Simulation summary

| crystal | space group | functional | result |
|---|---|---|---|
| CoO₈S₂Sr | R-3, rhombohedral | r2SCAN+U | mean Bader charge (Sr) 1.73 e; mean Bader charge (Co) 1.53 e; mean Bader charge (S) 4.07 e; mean Bader charge (O) -1.42 e |
| CuIrTa | Imm2, orthorhombic | DFT-r2SCAN | mean Bader charge (Ta) 1.36 e; mean Bader charge (Ir) -1.21 e; mean Bader charge (Cu) -0.15 e |
| Nb2Ga | I4/mcm | DFT-r2SCAN | mean Bader charge (Nb) 0.56 e; mean Bader charge (Ga) -1.12 e |
| B₂Ir₅Sc₂W | P4/mbm, tetragonal | DFT-r2SCAN | mean Bader charge (Sc) 1.71 e; mean Bader charge (W) 1.09 e; mean Bader charge (Ir) -0.89 e; mean Bader charge (B) -0.04 e |
| MnPd₆Sb | P4/mmm, tetragonal | DFT-r2SCAN | mean Bader charge (Mn) 0.96 e; mean Bader charge (Pd) -0.28 e; mean Bader charge (Sb) 0.72 e |
| Ca₂Cu₆La | P6/mmm, hexagonal | DFT-r2SCAN | mean Bader charge (Ca) 1.39 e; mean Bader charge (La) 1.45 e; mean Bader charge (Cu) -0.70 e |
| BaGeMg₂Si | I4mm, tetragonal | DFT-r2SCAN | mean Bader charge (Ba) 1.20 e; mean Bader charge (Mg) 1.49 e; mean Bader charge (Ge) -2.10 e; mean Bader charge (Si) -2.08 e |
| ordered Sr₀.₅Ca₀.₅Sn₃ | R-3m, rhombohedral | DFT-r2SCAN | mean Bader charge (Sr) 1.34 e; mean Bader charge (Ca) 1.37 e; mean Bader charge (Sn) -0.45 e |
| MoN₃Y | Ama2, orthorhombic | DFT-r2SCAN | mean Bader charge (Y) 2.16 e; mean Bader charge (Mo) 2.28 e; mean Bader charge (N) -1.48 e |
| BaCuN | P42/mmc | DFT-r2SCAN | mean Bader charge (Ba) 1.30 e; mean Bader charge (Cu) 0.25 e; mean Bader charge (N) -1.55 e |
| BaCu6P2 | P4/mmm | DFT-r2SCAN | mean Bader charge (Ba) 1.36 e; mean Bader charge (Cu) 0.09 e; mean Bader charge (P) -0.94 e |
| AuSi₃SrY | Fmmm, orthorhombic | DFT-r2SCAN | mean Bader charge (Sr) 1.37 e; mean Bader charge (Y) 1.69 e; mean Bader charge (Au) -1.47 e; mean Bader charge (Si) -0.53 e |
| Ba₃O₉ScU₂ | Cm, monoclinic | r2SCAN+U | mean Bader charge (Ba) 1.58 e; mean Bader charge (Sc) 2.10 e; mean Bader charge (U) 2.63 e; mean Bader charge (O) -1.35 e |
| Ag2NiCr2Se6 | C2/m | DFT-r2SCAN | mean Bader charge (Ag) 0.46 e; mean Bader charge (Ni) 0.57 e; mean Bader charge (Cr) 1.25 e; mean Bader charge (Se) -0.66 e |
| CaCu₂F₈Pb | I-4, tetragonal | r2SCAN+U | mean Bader charge (Ca) 1.71 e; mean Bader charge (Pb) 1.65 e; mean Bader charge (Cu) 1.41 e; mean Bader charge (F) -0.77 e |
| Cd₂Cl₈InTl | C2/m, monoclinic | r2SCAN+rVV10 | mean Bader charge (Tl) 0.78 e; mean Bader charge (Cd) 1.22 e; mean Bader charge (In) 1.76 e; mean Bader charge (Cl) -0.62 e |
| Ac₃S₇U | Cmcm, orthorhombic | r2SCAN+rVV10 | mean Bader charge (Ac) 2.12 e; mean Bader charge (U) 2.20 e; mean Bader charge (S) -1.22 e |
| NbRb₃S₄ | Pnma, orthorhombic | r2SCAN+rVV10 | mean Bader charge (Rb) 0.83 e; mean Bader charge (Nb) 1.92 e; mean Bader charge (S) -1.10 e |
| Nb₂Te | P4/nmm, tetragonal | r2SCAN+rVV10 | mean Bader charge (Nb) 0.36 e; mean Bader charge (Te) -0.72 e |
| Cs2Cu2HfTe4 | C222 | r2SCAN+rVV10 | mean Bader charge (Cs) 0.76 e; mean Bader charge (Cu) 0.15 e; mean Bader charge (Hf) 1.70 e; mean Bader charge (Te) -0.88 e |
| YScCu2Ge2 | P-3m1 | DFT-r2SCAN | mean Bader charge (Y) 1.71 e; mean Bader charge (Sc) 1.58 e; mean Bader charge (Cu) -0.48 e; mean Bader charge (Ge) -1.17 e |
| IrLi₄O₆Pd | C2, monoclinic | DFT-r2SCAN | mean Bader charge (Li) 0.91 e; mean Bader charge (Pd) 1.39 e; mean Bader charge (Ir) 1.76 e; mean Bader charge (O) -1.13 e |
| Tl2UF6 | Immm | r2SCAN+U | mean Bader charge (Tl) 0.90 e; mean Bader charge (U) 2.88 e; mean Bader charge (F) -0.78 e |
| Ag₂CsSc₃Se₆ | C2/m, monoclinic | r2SCAN+rVV10 | mean Bader charge (Cs) 0.83 e; mean Bader charge (Ag) 0.22 e; mean Bader charge (Sc) 1.80 e; mean Bader charge (Se) -1.11 e |
| LaCu3Si | Cmcm | DFT-r2SCAN | mean Bader charge (La) 1.56 e; mean Bader charge (Cu) -0.35 e; mean Bader charge (Si) -0.49 e |
| Ni2IrCu | Cmmm | DFT-r2SCAN | mean Bader charge (Ni) 0.15 e; mean Bader charge (Ir) -0.48 e; mean Bader charge (Cu) 0.18 e |
| RbKMgCl4 | I4mm | r2SCAN+rVV10 | mean Bader charge (Rb) 0.87 e; mean Bader charge (K) 0.88 e; mean Bader charge (Mg) 1.74 e; mean Bader charge (Cl) -0.87 e |
| Co₃CuGa₄ | P4/mmm, tetragonal | DFT-r2SCAN | mean Bader charge (Co) -0.33 e; mean Bader charge (Cu) -0.18 e; mean Bader charge (Ga) 0.29 e |
| FeLa₂Si₂ | C2/m, monoclinic | DFT-r2SCAN | mean Bader charge (La) 1.26 e; mean Bader charge (Fe) -0.15 e; mean Bader charge (Si) -1.19 e |
| Zn3Se2S | Cc | DFT-r2SCAN | mean Bader charge (Zn) 0.88 e; mean Bader charge (Se) -0.84 e; mean Bader charge (S) -0.96 e |
| InScSn | P2₁/c, monoclinic | DFT-r2SCAN | mean Bader charge (Sc) 1.39 e; mean Bader charge (In) -0.31 e; mean Bader charge (Sn) -1.08 e |
| Al₂O₆Sb | P4₂/mnm, tetragonal | DFT-r2SCAN | mean Bader charge (Al) 2.60 e; mean Bader charge (Sb) 3.12 e; mean Bader charge (O) -1.39 e |